Relaxed structures from a DFT study of a Ga vacancy near the interface of pseudomorphic Al0.5Ga0.5N on GaN(0001)

They can include metastable forms and reference structures, such as a clean host or a free molecule. Learned potentials proposed many of the starting structures, and made any amorphous part.

A periodic cell (Al80Ga239N320, charge -1, net moment 2 μB), relaxed in HSE06:
639
Lattice="12.7344 11.0283 0 -12.7344 11.0283 0 0 0 25.6158" pbc="T T T"
N 0 1.841 0.726
N -4.779 4.594 0.683
N -1.592 4.597 0.727
N 1.588 4.596 0.68
N 4.776 4.598 0.72
N -6.37 7.35 0.683
N -3.183 7.354 0.727
N -0.004 7.352 0.682
N 3.184 7.355 0.725
N 6.364 7.353 0.68
N -11.142 10.111 0.725
N -7.962 10.108 0.676
N -4.774 10.11 0.727
N -1.595 10.109 0.682
N 1.592 10.111 0.727
N 4.772 10.109 0.682
N 7.96 10.112 0.727
N 11.14 10.11 0.682
N -9.554 12.866 0.674
N -6.366 12.868 0.712
N -3.185 12.866 0.683
N 0.001 12.868 0.728
N 3.18 12.865 0.683
N 6.368 12.868 0.728
N 9.547 12.866 0.683
N -4.778 15.624 0.678
N -1.589 15.626 0.728
N 1.589 15.622 0.684
N 4.776 15.624 0.728
N -3.182 18.384 0.727
N -0.002 18.38 0.683
N 3.185 18.381 0.727
Ga -3.19 3.674 1.334
Ga 0.004 3.68 1.345
Ga 3.178 3.674 1.325
Ga -4.782 6.431 1.334
Ga -1.588 6.436 1.347
Ga 1.586 6.431 1.331
Ga 4.779 6.436 1.342
Ga -9.547 9.194 1.343
Ga -6.375 9.188 1.33
Ga -3.18 9.193 1.347
Ga -0.006 9.188 1.334
Ga 3.187 9.193 1.346
Ga 6.361 9.188 1.332
Ga 9.555 9.195 1.347
Ga -7.964 11.946 1.322
Ga -1.598 11.945 1.334
Ga 4.769 11.945 1.334
Ga 11.137 11.946 1.333
Ga -11.138 11.952 1.342
Ga -4.774 11.952 1.34
Ga 1.596 11.95 1.348
Ga 7.963 11.951 1.348
Ga -6.364 14.707 1.337
Ga -3.19 14.704 1.331
Ga 0.004 14.708 1.348
Ga 3.178 14.702 1.335
Ga 6.371 14.707 1.348
Ga -4.782 17.46 1.33
Ga -1.588 17.466 1.347
Ga 1.586 17.459 1.333
Ga 4.779 17.464 1.347
Ga -0.005 20.217 1.332
N -3.187 3.676 3.296
N 0.001 3.678 3.302
N 3.181 3.676 3.29
N -4.778 6.432 3.296
N -1.591 6.435 3.304
N 1.589 6.433 3.294
N 4.776 6.435 3.3
N -9.55 9.192 3.301
N -6.37 9.189 3.293
N -3.183 9.191 3.303
N -0.003 9.19 3.296
N 3.184 9.192 3.303
N 6.364 9.19 3.295
N 9.552 9.192 3.304
N -11.142 11.949 3.3
N -7.962 11.947 3.288
N -4.775 11.949 3.298
N -1.595 11.946 3.296
N 1.593 11.949 3.305
N 4.772 11.947 3.296
N 7.96 11.949 3.304
N 11.139 11.947 3.295
N -6.366 14.706 3.296
N -3.186 14.704 3.294
N 0.001 14.706 3.305
N 3.181 14.703 3.297
N 6.368 14.706 3.305
N -4.778 17.461 3.293
N -1.591 17.463 3.304
N 1.589 17.461 3.296
N 4.776 17.462 3.304
N -0.003 20.218 3.295
Ga -0.001 1.838 3.928
Ga -4.775 4.596 3.935
Ga -1.593 4.595 3.93
Ga 1.593 4.596 3.931
Ga 4.774 4.594 3.925
Ga -6.368 7.354 3.933
Ga -3.186 7.352 3.931
Ga 0 7.353 3.933
Ga 3.182 7.351 3.929
Ga 6.367 7.353 3.932
Ga -11.144 10.11 3.928
Ga -7.959 10.112 3.93
Ga -4.778 10.11 3.927
Ga -1.592 10.11 3.934
Ga 1.59 10.109 3.931
Ga 4.775 10.11 3.934
Ga 7.957 10.109 3.931
Ga 11.143 10.111 3.933
Ga -9.55 12.868 3.928
Ga -6.37 12.867 3.925
Ga -3.185 12.867 3.931
Ga -0.002 12.866 3.931
Ga 3.184 12.867 3.935
Ga 6.365 12.866 3.932
Ga 9.551 12.867 3.934
Ga -4.777 15.624 3.93
Ga -1.594 15.624 3.93
Ga 1.592 15.625 3.935
Ga 4.773 15.623 3.932
Ga -3.186 18.38 3.929
Ga 0 18.382 3.934
Ga 3.182 18.381 3.929
N -0.001 1.838 5.888
N -4.776 4.595 5.893
N -1.593 4.595 5.89
N 1.591 4.595 5.889
N 4.774 4.595 5.885
N -6.368 7.352 5.891
N -3.185 7.352 5.89
N -0.001 7.352 5.892
N 3.182 7.352 5.889
N 6.366 7.353 5.89
N -11.144 10.109 5.888
N -7.96 10.11 5.888
N -4.777 10.109 5.887
N -1.593 10.109 5.892
N 1.59 10.109 5.891
N 4.774 10.109 5.892
N 7.957 10.109 5.89
N 11.142 10.11 5.892
N -9.551 12.867 5.887
N -6.369 12.866 5.885
N -3.185 12.867 5.889
N -0.001 12.866 5.891
N 3.183 12.866 5.893
N 6.366 12.866 5.891
N 9.55 12.866 5.893
N -4.776 15.624 5.888
N -1.593 15.623 5.89
N 1.591 15.624 5.893
N 4.774 15.623 5.891
N -3.185 18.381 5.889
N -0.001 18.381 5.892
N 3.182 18.38 5.889
Ga -3.184 3.676 6.526
Ga -0.001 3.676 6.524
Ga 3.183 3.676 6.522
Ga -4.776 6.434 6.525
Ga -1.593 6.433 6.525
Ga 1.591 6.433 6.524
Ga 4.774 6.432 6.523
Ga -9.552 9.191 6.523
Ga -6.368 9.191 6.523
Ga -3.186 9.19 6.524
Ga -0.001 9.19 6.525
Ga 3.182 9.189 6.525
Ga 6.367 9.19 6.525
Ga 9.549 9.19 6.525
Ga -11.143 11.948 6.523
Ga -7.96 11.948 6.522
Ga -4.778 11.948 6.522
Ga -1.593 11.948 6.525
Ga 1.59 11.947 6.526
Ga 4.775 11.947 6.526
Ga 7.958 11.947 6.526
Ga 11.143 11.948 6.525
Ga -6.369 14.704 6.521
Ga -3.185 14.705 6.523
Ga -0.002 14.704 6.525
Ga 3.183 14.705 6.526
Ga 6.366 14.704 6.526
Ga -4.776 17.461 6.524
Ga -1.594 17.462 6.524
Ga 1.591 17.462 6.525
Ga 4.774 17.462 6.525
Ga 0 20.219 6.525
N -3.184 3.676 8.483
N -0.001 3.676 8.483
N 3.183 3.676 8.478
N -4.776 6.433 8.482
N -1.593 6.433 8.484
N 1.591 6.433 8.481
N 4.774 6.433 8.482
N -9.552 9.19 8.482
N -6.368 9.19 8.48
N -3.186 9.19 8.483
N -0.001 9.19 8.482
N 3.182 9.189 8.485
N 6.366 9.19 8.482
N 9.549 9.19 8.484
N -11.144 11.947 8.481
N -7.96 11.948 8.477
N -4.777 11.947 8.481
N -1.593 11.947 8.481
N 1.59 11.946 8.485
N 4.774 11.947 8.483
N 7.958 11.947 8.485
N 11.142 11.947 8.482
N -6.369 14.704 8.48
N -3.185 14.704 8.48
N -0.001 14.704 8.484
N 3.183 14.704 8.483
N 6.366 14.704 8.485
N -4.776 17.462 8.48
N -1.593 17.462 8.483
N 1.591 17.462 8.482
N 4.774 17.461 8.484
N -0.001 20.219 8.481
Ga -0.001 1.837 9.119
Ga -4.775 4.596 9.117
Ga -1.593 4.594 9.12
Ga 1.593 4.595 9.116
Ga 4.773 4.594 9.118
Ga -6.368 7.353 9.116
Ga -3.186 7.351 9.119
Ga 0 7.352 9.117
Ga 3.182 7.35 9.12
Ga 6.367 7.351 9.117
Ga -11.145 10.109 9.119
Ga -7.96 10.111 9.115
Ga -4.779 10.11 9.119
Ga -1.592 10.11 9.116
Ga 1.59 10.107 9.12
Ga 4.775 10.108 9.118
Ga 7.957 10.107 9.121
Ga 11.143 10.11 9.117
Ga -9.55 12.867 9.115
Ga -6.37 12.866 9.117
Ga -3.185 12.867 9.116
Ga -0.003 12.866 9.119
Ga 3.183 12.866 9.118
Ga 6.365 12.865 9.121
Ga 9.551 12.866 9.118
Ga -4.777 15.624 9.115
Ga -1.595 15.623 9.118
Ga 1.591 15.624 9.117
Ga 4.773 15.623 9.12
Ga -3.186 18.379 9.12
Ga 0 18.382 9.117
Ga 3.181 18.381 9.119
N -0.003 1.836 11.077
N -4.774 4.596 11.073
N -1.595 4.593 11.078
N 1.593 4.596 11.07
N 4.772 4.593 11.074
N -3.187 7.35 11.078
N 3.18 7.349 11.078
N -6.367 7.352 11.07
N 0.001 7.353 11.073
N 6.368 7.352 11.071
N -11.146 10.108 11.076
N -7.959 10.111 11.068
N -4.78 10.108 11.077
N -1.591 10.11 11.071
N 1.588 10.107 11.079
N 4.776 10.109 11.074
N 7.955 10.106 11.079
N 11.144 10.11 11.073
N -9.55 12.867 11.068
N -6.371 12.864 11.073
N -3.183 12.867 11.071
N -0.003 12.865 11.078
N 3.185 12.866 11.074
N 6.364 12.864 11.079
N 9.552 12.867 11.073
N -4.775 15.624 11.069
N -1.595 15.623 11.076
N 1.593 15.624 11.073
N 4.772 15.621 11.078
N -3.187 18.378 11.077
N 0.001 18.382 11.072
N 3.18 18.379 11.077
Ga -3.186 3.674 11.719
Ga 0.003 3.676 11.708
Ga 3.182 3.673 11.72
Ga -4.78 6.432 11.718
Ga -1.591 6.433 11.708
Ga 1.589 6.43 11.72
Ga 4.777 6.431 11.71
Ga -9.55 9.193 11.708
Ga -6.373 9.189 11.716
Ga -3.184 9.191 11.705
Ga -0.004 9.188 11.719
Ga 3.184 9.188 11.709
Ga 6.364 9.185 11.72
Ga 9.552 9.19 11.709
Ga -11.139 11.949 11.709
Ga -7.962 11.947 11.72
Ga -1.596 11.945 11.716
Ga 1.592 11.947 11.707
Ga 4.772 11.944 11.719
Ga 7.96 11.947 11.708
Ga 11.141 11.945 11.719
Ga -4.779 11.95 11.709
Ga -6.368 14.704 11.709
Ga -3.188 14.704 11.715
Ga 0 14.706 11.707
Ga 3.18 14.702 11.718
Ga 6.368 14.705 11.707
Ga -4.78 17.458 11.719
Ga -1.591 17.463 11.708
Ga 1.588 17.461 11.719
Ga 4.775 17.463 11.707
Ga -0.002 20.218 11.72
N -3.215 3.658 13.684
N 0.03 3.694 13.659
N 3.152 3.658 13.679
N -4.807 6.415 13.683
N 1.561 6.415 13.684
N 4.806 6.449 13.659
N -1.562 6.45 13.661
N -9.521 9.208 13.657
N -6.4 9.17 13.677
N -3.153 9.206 13.657
N -0.032 9.172 13.685
N 3.213 9.206 13.661
N 6.336 9.17 13.686
N 9.581 9.207 13.661
N -7.99 11.93 13.677
N -1.621 11.929 13.68
N 4.744 11.928 13.685
N 11.112 11.93 13.684
N -11.112 11.965 13.658
N -4.748 11.966 13.66
N 1.622 11.964 13.66
N 7.989 11.964 13.661
N -6.338 14.721 13.654
N -3.212 14.689 13.675
N 0.03 14.722 13.659
N 3.152 14.685 13.684
N 6.397 14.721 13.66
N -4.806 17.444 13.681
N 1.561 17.444 13.683
N -1.561 17.48 13.66
N 4.805 17.478 13.659
N -0.029 20.202 13.684
Ga 0.006 1.839 14.284
Al -4.777 4.594 14.267
Ga -1.588 4.595 14.282
Al 1.594 4.591 14.271
Ga 4.779 4.591 14.292
Al -0.001 7.35 14.269
Ga 3.189 7.349 14.285
Al 6.365 7.346 14.274
Al -6.371 7.352 14.267
Ga -3.183 7.353 14.28
Ga -11.137 10.114 14.287
Al -7.961 10.114 14.275
Ga -4.778 10.108 14.272
Al -1.596 10.109 14.268
Ga 1.594 10.108 14.281
Al 4.774 10.105 14.269
Ga 7.961 10.108 14.283
Al 11.142 10.109 14.269
Al -9.549 12.865 14.278
Ga -6.376 12.871 14.299
Al -3.186 12.869 14.258
Ga 0.001 12.868 14.28
Al 3.182 12.864 14.267
Ga 6.369 12.866 14.281
Al 9.55 12.864 14.268
Al -4.78 15.619 14.271
Ga -1.592 15.626 14.282
Al 1.589 15.623 14.267
Ga 4.777 15.625 14.28
Ga -3.184 18.38 14.285
Al -0.001 18.381 14.268
Ga 3.186 18.385 14.283
N -3.21 12.854 16.148
N 0.027 1.856 16.237
N -4.809 4.574 16.162
N -1.566 4.612 16.238
N 1.556 4.579 16.163
N 4.8 4.609 16.232
N -6.401 7.328 16.161
N -0.035 7.335 16.163
N 6.335 7.329 16.167
N -3.157 7.368 16.238
N 3.212 7.368 16.239
N -11.111 10.128 16.241
N -7.99 10.084 16.156
N -4.751 10.119 16.224
N -1.628 10.092 16.164
N 1.618 10.125 16.238
N 4.742 10.088 16.164
N 7.987 10.125 16.239
N 11.111 10.092 16.163
N 3.151 12.846 16.162
N 9.516 12.847 16.162
N -9.585 12.852 16.158
N -6.342 12.883 16.245
N 0.029 12.883 16.237
N 6.395 12.881 16.238
N -4.799 15.604 16.153
N -1.559 15.643 16.237
N 1.56 15.603 16.161
N 4.803 15.636 16.237
N -3.153 18.399 16.238
N -0.03 18.364 16.162
N 3.211 18.393 16.236
Ga -3.193 3.67 16.807
Al 0.007 3.68 16.805
Ga 3.181 3.664 16.816
Ga -4.788 6.427 16.806
Al -1.588 6.436 16.802
Ga 1.584 6.425 16.809
Al 4.782 6.423 16.819
Al -9.538 9.197 16.813
Ga -6.388 9.188 16.804
Al -3.187 9.196 16.801
Ga -0.013 9.185 16.808
Al 3.188 9.189 16.805
Ga 6.358 9.177 16.811
Al 9.558 9.194 16.804
Ga -1.607 11.948 16.805
Al 1.596 11.949 16.801
Ga 4.766 11.938 16.807
Al 7.964 11.948 16.803
Ga 11.136 11.944 16.809
Al -11.127 11.957 16.815
Al -4.784 11.958 16.756
Ga -3.199 14.705 16.808
Al 0.004 14.709 16.802
Ga 3.173 14.698 16.806
Al 6.371 14.705 16.802
Ga -4.785 17.443 16.822
Al -1.586 17.468 16.803
Ga 1.583 17.457 16.808
Al 4.778 17.463 16.802
Ga -0.004 20.217 16.811
Ga -7.962 11.947 16.899
Al -6.357 14.702 16.872
N -4.519 11.843 18.623
N 0.027 3.702 18.699
N -1.561 6.453 18.697
N 4.792 6.474 18.706
N -9.538 9.161 18.703
N -3.153 9.201 18.698
N 3.21 9.218 18.698
N 9.59 9.225 18.697
N -11.15 11.974 18.705
N 1.628 11.968 18.696
N 7.988 11.968 18.697
N 0.036 14.724 18.697
N 6.4 14.72 18.697
N -6.308 14.881 18.681
N -1.55 17.49 18.698
N 4.806 17.467 18.698
N -3.219 3.659 18.767
N 3.143 3.66 18.77
N -4.81 6.409 18.767
N 1.552 6.419 18.768
N -6.409 9.152 18.765
N -0.038 9.175 18.767
N 6.334 9.177 18.769
N -8.143 11.826 18.757
N -1.609 11.935 18.768
N 4.743 11.929 18.767
N 11.098 11.935 18.767
N -3.199 14.704 18.769
N 3.151 14.682 18.767
N 1.553 17.429 18.767
N -4.778 17.482 18.776
N -0.034 20.202 18.769
Ga -0.002 1.847 19.336
Al -4.783 4.589 19.334
Ga -1.584 4.6 19.335
Al 1.592 4.59 19.332
Ga 4.819 4.564 19.319
Al -6.382 7.34 19.333
Ga -3.178 7.349 19.334
Al -0.009 7.349 19.334
Al 6.36 7.341 19.329
Ga 3.191 7.357 19.334
Ga -11.124 10.122 19.326
Al -7.989 10.115 19.324
Ga -4.798 10.073 19.349
Al -1.605 10.11 19.333
Ga 1.596 10.115 19.334
Al 4.767 10.104 19.334
Ga 7.967 10.113 19.334
Al 11.14 10.114 19.334
Al -9.54 12.845 19.321
Ga 0.019 12.875 19.334
Al 3.179 12.861 19.334
Ga 6.374 12.868 19.335
Al 9.54 12.864 19.334
Al -4.797 15.63 19.33
Ga -1.579 15.642 19.334
Al 1.585 15.616 19.335
Ga 4.783 15.622 19.335
Ga -3.166 18.402 19.336
Al -0.002 18.382 19.334
Ga 3.183 18.368 19.337
Al -3.148 12.909 19.354
N -4.813 4.573 21.229
N 1.55 4.58 21.23
N -6.404 7.325 21.23
N -0.04 7.335 21.228
N 6.332 7.337 21.229
N -8.001 10.065 21.233
N -1.631 10.091 21.229
N 4.737 10.091 21.229
N 11.108 10.095 21.229
N 3.148 12.845 21.229
N 9.511 12.848 21.229
N -9.605 12.853 21.232
N -3.208 12.855 21.235
N -4.793 15.624 21.237
N 1.557 15.599 21.23
N -0.032 18.362 21.23
N 0.019 1.861 21.302
N -1.566 4.614 21.299
N 4.793 4.626 21.301
N -3.156 7.366 21.298
N 3.205 7.378 21.3
N -11.113 10.127 21.298
N -4.747 10.115 21.301
N 1.618 10.13 21.298
N 7.989 10.13 21.298
N 0.034 12.886 21.299
N 6.395 12.883 21.298
N -1.556 15.646 21.3
N 4.805 15.636 21.299
N -3.143 18.41 21.303
N 3.21 18.385 21.303
N -6.334 12.882 21.52
Ga -8.004 11.922 21.814
Al -6.363 14.757 21.835
Ga -3.195 3.671 21.864
Al 0.004 3.682 21.864
Ga 3.174 3.672 21.853
Ga -4.789 6.425 21.864
Al -1.588 6.435 21.866
Ga 1.58 6.428 21.861
Al 4.774 6.441 21.856
Al -9.552 9.184 21.862
Ga -6.389 9.18 21.866
Al -3.177 9.186 21.866
Ga -0.012 9.185 21.863
Al 3.185 9.195 21.865
Ga 6.356 9.185 21.861
Al 9.559 9.2 21.866
Al -4.731 11.927 21.868
Ga -1.593 11.942 21.866
Ga 4.765 11.941 21.864
Ga 11.13 11.946 21.865
Al -11.145 11.953 21.859
Al 1.598 11.951 21.867
Al 7.962 11.951 21.866
Ga -3.194 14.713 21.869
Al 0.005 14.71 21.867
Ga 3.173 14.697 21.865
Al 6.371 14.705 21.866
Ga -4.779 17.47 21.86
Al -1.584 17.47 21.866
Ga 1.58 17.452 21.866
Al 4.778 17.46 21.867
Ga -0.008 20.217 21.86
N -3.219 3.657 23.825
N 0.032 3.699 23.763
N 3.146 3.66 23.822
N -4.81 6.412 23.825
N 1.555 6.416 23.824
N -1.558 6.454 23.763
N 4.808 6.46 23.759
N -9.521 9.206 23.762
N -6.401 9.167 23.827
N -3.148 9.209 23.762
N -0.036 9.172 23.824
N 3.216 9.215 23.762
N 6.332 9.175 23.824
N 9.585 9.215 23.764
N -8 11.924 23.81
N -1.623 11.928 23.826
N 4.74 11.929 23.825
N 11.105 11.93 23.826
N -11.114 11.967 23.76
N -4.73 11.962 23.765
N 1.627 11.969 23.763
N 7.992 11.97 23.763
N -6.331 14.736 23.753
N -3.214 14.687 23.829
N 0.035 14.725 23.764
N 3.149 14.684 23.826
N 6.401 14.724 23.763
N -4.808 17.45 23.825
N 1.556 17.44 23.827
N -1.556 17.484 23.764
N 4.81 17.479 23.764
N -0.036 20.199 23.824
Ga 0.004 1.843 24.386
Al -4.78 4.593 24.398
Ga -1.587 4.598 24.389
Al 1.588 4.594 24.393
Ga 4.777 4.601 24.377
Al -6.372 7.349 24.398
Ga -3.179 7.354 24.389
Al -0.005 7.351 24.397
Ga 3.188 7.357 24.385
Al 6.362 7.353 24.394
Ga -11.139 10.114 24.385
Al -7.966 10.108 24.388
Ga -4.772 10.107 24.39
Al -1.596 10.107 24.398
Ga 1.596 10.113 24.389
Al 4.771 10.108 24.397
Ga 7.963 10.114 24.388
Al 11.139 10.11 24.397
Al -9.556 12.865 24.384
Ga -6.369 12.872 24.364
Al -3.183 12.868 24.4
Ga 0.006 12.871 24.391
Al 3.18 12.865 24.399
Ga 6.371 12.87 24.39
Al 9.546 12.865 24.398
Al -4.779 15.627 24.392
Ga -1.585 15.63 24.39
Al 1.588 15.621 24.399
Ga 4.78 15.626 24.39
Ga -3.178 18.388 24.388
Al -0.004 18.381 24.398
Ga 3.187 18.383 24.388
